Simulation summary

compound, space group, system, method, remark, result
InAlPAs, R3m, "neutral P-on-In antisite, 28-atom cell, from the pure elements", PET-OMAD-S (machine-learned potential), -, ΔE_f 1.40 eV
fcc La, Fm-3m, "Y substituting for La, 1 in 27", r²SCAN, "doubtful: the cells may differ in a second way, such as a distortion that only some of them made, so their differences needn't come from the stated change", DOS near E_F (about ±0.4 eV) 1.537 states/eV per atom